Calculated properties

At the r2SCAN+rVV10 level, Be3InPS3 (R3m) shows a shear modulus of 49 GPa and a Young's modulus of 123 GPa.
According to r2SCAN, Zr6RuOs2 (001) (I4/mmm) has a work function of 4.15 eV.
At the r2SCAN+rVV10 level, the (11-23) surface of BeInAsTe (R3m) shows a surface energy of 0.67 J/m2.
At the r2SCAN, for the best-conducting or the mean polarisation level, Hf3ON3 (Pm-3m) shows an energy of the lowest plasmon for the best-conducting or the mean polarisation of 1.95 eV.
According to r2SCAN, LiSr4CeCd4As7 (R3m) has a net magnetic moment of 0.00 μB/atom.
At the r2SCAN level, Sc4Be3Si5 (P-6m2) shows a formation energy of -0.62 eV/atom.
At the strained cells' levels (r2SCAN, without spin-orbit coupling) level, In5As3S3 (Pmm2) shows a holes' deformation potential of 2.8 eV.
According to r2SCAN+rVV10, CsInAs4 (C2) has a shear modulus of 14 GPa and a Young's modulus of 34 GPa.
According to r2SCAN, Zr2TiO3 (P-62m) has a density of 6.33 g/cm³, an energy above competing phases of 49 meV/atom, a cohesive energy of 6.93 eV/atom and a states at Fermi level of 0.04 per eV per atom.
At the r2SCAN level, Al2Te3 (Cmc21) shows a net magnetic moment of 0.00 μB/atom.
At the r2SCAN level, MgZr3CN3 (Pm-3m) shows a bulk modulus of 235 GPa.
According to r2SCANh, Li2InIrS4 (R-3m) has a net magnetic moment of 0.00 μB/atom.
According to r2SCAN, GaGe2 (I4_1/amd) has a volume of 23.1 Å³/atom.
According to r2SCANh, ZnBe2N2 (I4/mmm) has a net magnetic moment of 0.00 μB/atom.
According to r2SCAN, the (20-3) surface of SiO2 (C2) has a surface energy of 1.72 J/m2. In the lab, SiO2 (amorphous) shows a mean surface energy of 0.26 J/m² (siloxane (Si-O-Si) surface).
At the Boltzmann equation in r2SCAN+rVV10 level, LiGa6Si (Imm2) shows a mean width of the phonons, as a share of their frequency, at 300 K by the Boltzmann equation in r2SCAN of 9.74 %.
According to PBEsol, harmonic, CsCuZrSe3 (Cmcm) has a lowest optical phonon at Γ (negative if imaginary) by PBEsol of 34 cm⁻¹, a highest phonon at Γ without the LO shift by PBEsol of 233 cm⁻¹, a lowest phonon among the waves that double the cell (negative if imaginary) by PBEsol of 19 cm⁻¹, a most imaginary phonon (negative, or 0 if there is none) by PBEsol of 0 cm⁻¹, a top of the phonon spectrum by PBEsol of 245 cm⁻¹ and a mean phonon frequency by PBEsol of 126 cm⁻¹.
According to r2SCAN+U, vanadium difluoride (Pnma) has a bulk modulus of 39 GPa.
According to rev-vdW-DF2, Ge2Si2IBr (P3m1) has a volume of 27.2 Å³/atom.
According to r2SCAN, Sc3Ni3Si (Cmcm) has a shear modulus of 40 GPa and a Young's modulus of 108 GPa.
According to Boltzmann equation in r2SCAN, Al6WO12 (P-1) (temperature: 300) has a mean lattice thermal conductivity at 300 K by the Boltzmann equation in r2SCAN of 8.92 W/(m K), a lattice thermal conductivity in r2SCAN at 300 K in the worst direction of 5.70 W/(m K), a ratio of the best direction's lattice thermal conductivity to the worst's at 300 K by the Boltzmann equation in r2SCAN of 2.20, a mean width of the phonons, as a share of their frequency, at 300 K by the Boltzmann equation in r2SCAN of 1.35 % and a share of the lattice thermal conductivity that is tunnelling between modes at 300 K by the Boltzmann equation in r2SCAN of 9.85 %.
According to r2SCAN, BaC (I41/amd) has a density of 3.71 g/cm³, a cohesive energy of 4.89 eV/atom and a states at Fermi level of 0.541 per eV per atom.
According to r2SCAN+rVV10, germanium(IV) sulfide (001) (P4_2/nmc) has a surface energy of 0.15 J/m2.
According to Boltzmann equation in r2SCAN, ScSbO4 (I4_1md) (temperature: 300) has a mean lattice thermal conductivity at 300 K by the Boltzmann equation in r2SCAN of 19.56 W/(m K), a lattice thermal conductivity in its worst direction at 300 K by the Boltzmann equation in r2SCAN of 18.31 W/(m K), a ratio of the best direction's lattice thermal conductivity to the worst's at 300 K by the Boltzmann equation in r2SCAN of 1.20, a mean width of the phonons, as a share of their frequency, at 300 K by the Boltzmann equation in r2SCAN of 1.10 % and a share of the lattice thermal conductivity that is tunnelling between modes at 300 K by the Boltzmann equation in r2SCAN of 2.06 %.